r2SCAN meta-GGA run on YNi4Sb2 (yttrium nickel antimonide) (P42/mnm), neutral Sb-on-Y antisite, supercell size: 28 atoms, reference: pure elements finished: formation enthalpy = 4.47 eV
HSE06 hybrid DFT run on SrInClBr2 (P21/m) finished: cell parameter a = 7.797 Å, b-axis length = 4.752 Å, c lattice constant = 9.605 Å, ρ_calc = 3.712 g cm⁻³, mean nearest-neighbour (NN) spacing = 3.053 Å, ∠(a, c) of the conventional cell = 91.11 deg